First-principles data

fluorinated m-HfO2(-111), F areal density 18.3 × 10¹⁴ cm⁻², etch step *HfF4 + *O + HF(g) + H2O(g) → *HfF4-F + *O-H + H2O(g) (HF splitting its H-F bond over HfF4 and O, with H2O as the proton's relay), site with one Hf atom initially bonded to three O (1.96, 1.98, 2.22 Å) and four F (2.01, 2.05, 2.14, 2.34 Å), 1.31 nm² surface cell / HSE06-D3(BJ)//r²SCAN+rVV10 (remark: not checked against measurements; an adsorbed atom ends beneath the surface; other bonds change too; the surface is metastable, as it has a lower form) / ΔE (separated reactants → separated products, best site): -0.08 eV
Zr2Al2O7 glass, reaction Zr-O + HBr → Zr-Br + H-O of one molecule with one Zr-O bond, one representative bond of length 2.11 Å between the attacked Zr (bound to 7 O) and the departing O (bound to 1 Al and 2 Zr, at 107° and 115° to the bond) / PBE0-D3(BJ) on r²SCAN+rVV10 geometries (remark: the same calculation in r2SCAN+rVV10 missed its lab check on reaction energies; a learned potential made the glass; other bonds change too; the search is unsure in glasses with a metal; the molecule falls apart with no barrier; the attacked bond doesn't fully break) / reaction energy ΔE referenced to the isolated molecule and the bare glass, negative if favorable: 2.47 eV
reaction AlCpI* → Al(Cp)* + I* on Al/Cu-terminated η2-CuAl(001) (axes b < c < a) / optB88-vdW//rev-vdW-DF2 (remark: this method puts whole depositions too far uphill; an adsorbate has partly split) / ΔrE for separately adsorbed species: -0.02 eV
the reaction Al(CH3CH(CH2)CH3)2(Me-amd)* → Al(CH3CH(CH2)CH3)(Me-amd)* + CH3CH(CH2)CH3* on Al/Ru-terminated RuAl(110), Me-amd: N,N'-dimethylacetamidinate / r²SCAN+rVV10//rev-vdW-DF2 (remark: this method puts whole depositions too far uphill; the slab's lower magnetic state isn't used) / ΔrE for separately adsorbed species: -0.44 eV
reaction Al(CH3CH(CH2)CH3)2(CH3)* → Al(CH3CH(CH2)CH3)2* + CH3* on Al-terminated D023-ZrAl3(110) / r²SCAN+rVV10//rev-vdW-DF2 (remark: this method puts whole depositions too far uphill) / ΔrE for separately adsorbed species: 0.01 eV
reaction SiH2Cl2* → SiHCl2* + H* on Si-terminated IrSi(011) (axes b < a < c) precovered with 5.1 F per nm², A = 1.57 nm² / r²SCAN+rVV10//rev-vdW-DF2 (remark: not checked against measurements; it may split as it lands) / ΔrE for separately adsorbed species: -1.64 eV
β-Si3N4(10-10) with NH2 and NH coverages of 4.5 and 4.5 nm⁻², etch step (*N)2SiF2 + HF(g) + HF(g) → (*N)SiF3 + *NH + HF(g) (HF breaking the Si-N back bond, with a second HF as the proton's relay; once the site has reacted with 1 HF), in-plane cell area of 1.32 nm² / r²SCAN+rVV10 (remark: not checked against measurements; other bonds change too) / overall reaction energy at the best site identified (reactants and products both separated): -1.26 eV
reaction Rh(Cp)* → Rh(cyclo[CCHCHCHCH])* + H* on Si-terminated MnP-type RhSi(011) (axes b < a < c) precovered with 15.2 Si per nm², A = 1.58 nm² / rev-vdW-DF2 (remark: this method puts whole depositions too far uphill; the surface itself rearranges; an adsorbed state may be short-lived) / ΔrE for separately adsorbed species: -0.66 eV
unpassivated Pt(111) surface, reaction OMe* + H* → MeOH (ligand's removal by adsorbed hydrogen; following MeOH → OMe* + H*), surface supercell of 1.07 nm² / r²SCAN+rVV10 (remark: not checked against measurements; its electronic state is in doubt) / energy change of reaction, final state = separated products: 0.18 eV / energy change of reaction up to the adsorbed products: -0.52 eV / E_des of the gaseous product: 0.70 eV
Zn2SiO4 glass, reaction Si-O + H2 → Si-H + H-O of one molecule with one Si-O bond, search over bonds of this kind, lowest result / r²SCAN on r²SCAN+rVV10 geometries (remark: the same calculation in r2SCAN+rVV10 missed its lab check on reaction energies; a learned potential made the glass; the search is unsure in glasses with a metal; reducing the cations instead may be far more favourable) / reaction energy ΔE referenced to the isolated molecule and the bare glass, negative if favorable: 0.34 eV
elementary step CH3OH* ⟶ CH3O* + H* on an Ir(111) surface precovered with hexafluoroacetylacetonate at 1.9 nm⁻², 1.61 nm² cell, hfac: hexafluoroacetylacetonate / optB88-vdW//rev-vdW-DF2 (remark: not checked against measurements) / ΔrE for separately adsorbed species: 0.36 eV
the reaction Ni(CO)3* → Ni(CO)2* + CO* on Ni(111) / optB88-vdW//rev-vdW-DF2 (remark: this method puts whole depositions too far uphill) / ΔrE for separately adsorbed species: -0.14 eV
a-Si2N2O with coverages of 1.7 nm⁻² for NH2, 3.4 nm⁻² for OH and 3.4 nm⁻² for NH, etch step (*N)(*O)2SiF + HF(g) + H2O(g) → (*N)(*O)SiF2 + *OH + H2O(g) (HF breaking the Si-O back bond, with H2O as the proton's relay), Si with F at 1.59 Å, O at 1.62 and 1.62 Å and N at 1.70 Å in the initial state, 1.62 Å bond ruptured, 1.18 nm² per cell / HSE06-D3(BJ)//r²SCAN+rVV10 (remark: not checked against measurements; its edge-sharing tetrahedra may be unusually reactive; one patch of a glass that a learned potential made; one site of one small amorphous model; the surface is metastable, as it has a lower form) / net energy change from isolated reactants to isolated products: -0.13 eV / energy of reaction from infinitely separated reactants to surface-bound products prior to desorption: -0.73 eV
bare 4H-SiC(11-20), etch step F2(g) → F (on 1 C) + F (on 1 Si) (F2 breaking its F-F bond), cell area 1.07 nm² / HSE06-D3(BJ)//r²SCAN+rVV10 (remark: not checked against measurements) / reaction energy from the separated reactants to the product: -6.82 eV
otherwise clean Si(001)-2×1, reaction SiH2Cl* → SiH2* + Cl* (decomposition of an adsorbed fragment; the group's Cl moves to a surface Si atom that is three or more bonds from its site, and its Si atom bonds to a surface Si atom that is two bonds from its site) at the two atoms of one dimer (Si-SiH2Cl and Si-Cl), 2.36 nm² cell / HSE06-D3(BJ)//r²SCAN+rVV10 (remark: not checked against measurements; a state with two lone dangling bonds may have a lower, spin-polarized form; the reference surface relaxed to a lower form) / energy of the products relative to the reactants: -0.49 eV
clean GaN(10-10) (ε∥ = −1.5%), reaction NH3(g) → NH2* + H* (dissociative adsorption; NH2 goes to the Ga atom and H to the N atom) at two bonded surface atoms (bare Ga and bare N), surface supercell of 1.28 nm² / rev-vdW-DF2//r²SCAN+rVV10 (remark: not checked against measurements; a state may be no true minimum) / reaction energy relative to the separated reactants: -1.78 eV
carbon-doped oxide (SiCOH) with one CH3 per Si (amorphous Si22C22O33H66 model), reaction Si-O + H2S → Si-SH + H-O of one molecule with one Si-O bond, search over bonds of this kind, lowest result / rev-vdW-DF2 on r²SCAN+rVV10 geometries (remark: the same calculation in r2SCAN+rVV10 missed its lab check on reaction energies; the glass is a bond-switching model) / reaction energy ΔE referenced to the isolated molecule and the bare glass, negative if favorable: 0.03 eV
amorphous ZrO2, reaction Zr-O + CH3OH → Zr-OCH3 + H-O of one molecule with one Zr-O bond, at one 2.13 Å bond picked as typical, with the attacked Zr bonded to 6 O, and the leaving O to 3 Zr at angles of 110° and 143° to the bond / r²SCAN on r²SCAN+rVV10 geometries (remark: the same calculation in r2SCAN+rVV10 missed its lab check on reaction energies; a learned potential made the glass; other bonds change too; the search is unsure in glasses with a metal; the molecule splits at another bond first; the attacked bond doesn't fully break) / reaction energy ΔE referenced to the isolated molecule and the bare glass, negative if favorable: 2.66 eV
*WBr5 + *B → *WBr4 + *BBr on W(110) / optB88-vdW//rev-vdW-DF2 (remark: this method puts whole depositions too far uphill) / ΔrE for separately adsorbed species: -0.40 eV
hydroxylated α-Al2O3(0001) with 15.3 bridging OH per nm², reaction O-WF5* + H2O → O-WF4(OH)* + HF (co-reactant's ligand exchange; following O-H* + WF6 → O-WF5* + HF; the grafted W is bonded to one O of the surface), simulation cell of area 1.37 nm² / r²SCAN+rVV10 (remark: not checked against measurements; other bonds change too) / net energy change from isolated reactants to isolated products: -0.03 eV / net energy change for adsorption plus surface reaction, starting from separated reactants and excluding product desorption: -0.78 eV / desorption energy E_des of the gaseous product: 0.75 eV
reaction Zr(CH3O)(MeCp)2(CH3)* → Zr(cyclo[C(CH2)CHCHCHCH])(CH3O)(MeCp)(CH3)* + H* on Si-terminated ZrSi2(021) (axes c < a < b) / optB88-vdW//rev-vdW-DF2 (remark: this method puts whole depositions too far uphill) / ΔrE for separately adsorbed species: -0.09 eV
CNH(ads) → CN(ads) + H(ads) on NiSi(111) with mixed Ni/Si termination / optB88-vdW//rev-vdW-DF2 (remark: not checked against measurements) / ΔrE for separately adsorbed species: -0.29 eV
the reaction CH2CHCH2* → CH2CHCH* + H* on Al-terminated NiAl(100) / r²SCAN+rVV10//rev-vdW-DF2 (remark: not checked against measurements) / ΔrE for separately adsorbed species: 0.04 eV
Ru(10-10) with 6.5 Cl per nm² on its terrace, etch step *RuO2Cl + *Cl → RuO2Cl2(g) (the Ru is an adatom, and takes Cl from the terrace), 0.92 nm² cell / rev-vdW-DF2//r²SCAN+rVV10 (remark: not checked against measurements; its electronic state is in doubt; r2SCAN+rVV10's magnetism here may be an artefact) / ΔE_rxn including desorption of the products: 5.51 eV / ΔEr to the lowest-energy adsorbed product found: 0.06 eV / ΔE_des of the volatile product from its most stable adsorbed configuration located: 5.45 eV
surface reaction Si3H8_ad → SiH3SiHSiH3_ad + H_ad on Si-terminated WSi2(112) (tetragonal phase) in the presence of 12.9 coadsorbed O per nm², A = 1.24 nm² / r²SCAN+rVV10//rev-vdW-DF2 (remark: not checked against measurements; the surface itself rearranges; it may split as it lands; may include a further rebuilding of the surface) / ΔrE for separately adsorbed species: -0.40 eV
HfSiO4 glass, reaction Si-O + H2S → Si-SH + H-O of one molecule with one Si-O bond, for one 1.63 Å Si–O bond chosen for a low-energy transition state, attacked Si bonded to 4 O, leaving O bonded to 1 Si and 1 Hf with a bond angle of 121° / r²SCAN+rVV10 (remark: this method missed its lab check on reaction energies; a learned potential made the glass; other bonds change too; the search is unsure in glasses with a metal) / reaction energy ΔE referenced to the isolated molecule and the bare glass, negative if favorable: 0.23 eV
otherwise uncovered silicon (001) surface with 2×1 periodicity, reaction SiH2Cl* → SiHCl* + H* (decomposition of an adsorbed fragment; the group's H moves to a surface Si atom that is three or more bonds from its site, and its Si atom bonds to a surface Si atom that is two bonds from its site) at the two atoms of one dimer (Ge-SiH2Cl and Ge-Cl), surface supercell of 2.36 nm² / HSE06-D3(BJ)//r²SCAN+rVV10 (remark: not checked against measurements; the reference surface relaxed to a lower form) / best-site reaction energy to the product, among the sites sampled: -0.85 eV
H–O bond cleavage in OH* on Si-terminated tetragonal MoSi2(112) precovered to 7.3 O per nm², A = 1.24 nm² / rev-vdW-DF2 (remark: not checked against measurements; the surface itself rearranges; the layer rearranges into a lower form than its reference; the layer has a lower arrangement that the search missed; may include a further rebuilding of the surface; the products may have a lower form, or attract) / ΔrE for separately adsorbed species: -0.55 eV
adsorbate-free InP(110), etch step *In + *PH2 + HBr(g) → *In-Br + PH3(g) (HBr turning PH2 into PH3; once the site has reacted with 2 HBr), cell area 1.47 nm² / rev-vdW-DF2//r²SCAN+rVV10 (remark: not checked against measurements; other bonds change too; the reference surface relaxed to a lower form) / ΔE (separated reactants → separated products, best site): -0.85 eV
SiH2I2(ad) → SiHI2(ad) + H(ad) on Ni-terminated δ-Ni2Si(100) (axis lengths b < a < c) with Ni precoverage 22.9 nm⁻², A = 1.05 nm² / rev-vdW-DF2 (remark: not checked against measurements; it may split as it lands; an adsorbed state may be short-lived) / ΔrE for separately adsorbed species: -1.75 eV
monolayer MoS2, etch step O3(g) → O (on 1 S) + O2 (near the surface, with no covalent bond to it) (O3 breaking its O-O bond), 1.40 nm² cell / r²SCAN+rVV10 (remark: not checked against measurements; its electronic state is in doubt) / reaction energy from the separated reactants to the product: -2.48 eV
MgSiO3 glass, reaction Mg-O + NH3 → Mg-NH2 + H-O of one molecule with one Mg-O bond, for one 1.88 Å Mg–O bond giving a low product, where the attacked Mg has 4 O nearest neighbours and the leaving O has 1 Si and 2 Mg at 118° and 119° to the bond / rev-vdW-DF2 on r²SCAN+rVV10 geometries (remark: the same calculation in r2SCAN+rVV10 missed its lab check on reaction energies; a learned potential made the glass; other bonds change too; the search is unsure in glasses with a metal; the attacked bond doesn't fully break) / reaction energy ΔE referenced to the isolated molecule and the bare glass, negative if favorable: -0.48 eV